{"formula": "NbTi3Si8", "sg": "Pmm2", "xc": "RPBE", "volume per atom [A^3/atom]": 15}